First-principles data

r²SCAN+rVV10 gives a (001) slab of SnAl3Ir4K (P4/nmm) a work function of 2.03 eV. r2SCAN predicts that a (101) slab of CoMnP (Pnma) has a work function of 4.15 eV. r2SCAN predicts that a (10-11) slab of Pt3IrSb4 (P-3m1) has a work function of 4.65 eV. r2SCAN gives a (310) slab of Pt4CsSi4 (I4/m) a work function of 3.49 eV. r2SCAN gives the (10-14) surface of Mo5N3 (P63/mmc) a work function of 4.52 eV. r²SCAN+U+rVV10 predicts that a (011) slab of Cu3O4 (P-1) has a work function of 5.96 eV. r2SCAN predicts that the (10-10) surface of La3Lu3MoSb2 (P-62m) has a work function of 2.81 eV. r2SCAN gives a (31-1) slab of CoMnC (P21/c) a work function of 4.25 eV.